{"formula": "Al on the Hf sublattice paired with a missing O atom at the 180° ferroelectric domain wall on (100) in polar orthorhombic (Pca2₁) Hf₀.₅Zr₀.₅O₂", "case": "tetragonal motif retained, polar layers lined up, [001] layered cation order, net defect charge +1 e, frac. coords (0, 0, 0) and (0.25, -0.25, -0.25) in the nonpolar parent, O site (CN 3), 51 Å² of DW per defect, DW migration via O displacement within its own cation tetrahedron", "xc": "HSE06 on r²SCAN+rVV10 geometries", "remark": "not checked against measurements; the wall slides freely from some places; the fixed cell favours places midway through a step; depends on the cell's width; uncorrected for its images' field, which can attract the wall", "overall energy barrier for the domain wall to pass the defect, easier direction [eV]": 0.623, "maximum cumulative energy rise as the domain wall passes the defect, harder direction [eV]": 1.169}
{"formula": "model structure 2 for the SiO₂-on-Si(001) system", "case": "O atom (bonded to 2 Si at 1.62 to 1.64 Å with an angle of 138°; 2.7 Å from the defect's centre; 0.5 Å into the Si from the interface) at interstitial H (charge +1; 2.5 Å into the Si from the interface) in a stack", "xc": "r²SCAN ΔSCF on HSE06 geometries", "remark": "atoms' shifts narrowly missed their lab check; one small model of the interface", "O 1s core-level shift (CLS) referenced to the same atom in the defect-free cell [eV]": 0.64}
{"formula": "the gas-phase dissociative electron attachment e⁻ + C2H3F → CHF=CH + H⁻", "case": "parent molecule: fluoroethylene", "xc": "r²SCAN-D4//ωB97X-D3(BJ)", "remark": "not checked against measurements", "thermochemical onset at 0 K [eV]": 4.01}
{"formula": "gas-phase dissociative attachment (e + Mo(CO)₅(PF₃) → CO + Mo(CO)₄(PF₃)⁻)", "xc": "r²SCAN-D4//ωB97X-D3(BJ)", "remark": "not checked against measurements", "thermochemical onset at 0 K [eV]": -0.49}
{"formula": "wurtzite-structure ZnO with 25% of its cation sites occupied by Ca", "case": "(0001)-oriented film at -1% biaxial strain, single Zn₃₆Ca₁₂O₄₈ special quasirandom structure", "xc": "r²SCAN", "remark": "not checked against measurements", "piezoelectrically stiffened longitudinal sound velocity along the c axis [km s⁻¹]": 6.05}
{"formula": "single copper adatom at an A-type step, with its square microfacet, on Ru(0001)", "xc": "transition-state theory on PBEsol", "remark": "the same calculation in r2SCAN+rVV10 missed its lab check on barriers", "per-path rate constant for adatom hopping on the terrace at 25 °C [s⁻¹]": 1.6e+10, "per-path rate constant for adatom hopping on the terrace at 100 °C [s⁻¹]": 4.2e+10}
{"formula": "isolated H⁰–Pt⁰ atom pair", "case": "lowest electronic state found, relative to the separated-atom limit", "xc": "scalar-relativistic LDA", "remark": "not checked against measurements", "interaction potential at an internuclear distance of 0.3 Å [eV]": 517.6, "interaction potential at an internuclear distance of 0.35 Å [eV]": 355.8, "interaction potential at an internuclear distance of 0.4 Å [eV]": 251.1}
{"formula": "tetragonal dizirconium silicide", "sg": "I4/mcm", "case": "nitrogen in an interstitial position (Nᵢ)", "xc": "GGA-PBEsol", "remark": "not checked against measurements", "ΔEf relative to the most stable N site (Zr-rich limit set by E_f = 0 for a native defect) [eV]": 0.28, "ΔEf relative to the most stable N site (Si-rich limit set by E_f = 0 for a native defect) [eV]": 0.00, "ΔEf relative to the most stable N site (midpoint chemical potentials) [eV]": 0.00}
{"formula": "α-cristobalite SiO₂ cut along the (101) plane and hydroxylated to 4.9 Q³ Si–OH groups per nm²", "case": "etch step (*O)3Si(OCH3) + HCl(g) → (*O)2SiCl(OCH3) + *OH (HCl breaking the Si-O back bond), 1.63 nm² surface cell", "xc": "r²SCAN+rVV10", "remark": "charges from the smooth valence density", "q_Bader(TS) summed over the atoms from the gas [e]": -0.07, "net Bader charge on the atoms originating from the gas, with the products adsorbed [e]": -0.06}
{"formula": "Co at the coincidence interface of Ru(0001) with β-Si3N4(0001)", "case": "one solute atom per 1.58 nm², matched at 25:3 surface cells, rotated by 30°, Si3N4 strained by 2.6% and 2.6%", "xc": "GGA-PBEsol", "remark": "the same calculation in r2SCAN missed its lab check; an idealized interface, with no sites tried inside the Si3N4; includes a transfer of charge that parted faces wouldn't have", "Rice-Wang ΔW_sep per solute, solute retained on the cleaved Si₃N₄ surface (< 0 embrittling) [eV]": 1.50}
{"formula": "(2×1) Si(100) with H on every dimer atom, one each, plus 0.8 adsorbed HF per nm²", "case": "reaction HF(g) → HF(surface, split or whole), 1.18 nm² surface cell", "xc": "RPBE//r²SCAN+rVV10", "remark": "r2SCAN+rVV10 missed its lab check on metals; a rebuilt layer, which a real surface needn't reach", "mean reaction energy between zero coverage and this coverage [eV]": -0.74}
{"formula": "asymmetric 51.7° grain boundary (6 -8 5)/(2 0 -1) (Σ25) in CsCl-type RuAl", "xc": "GGA-PBEsol", "remark": "not checked against measurements", "grain boundary energy [J/m^2]": 1.69}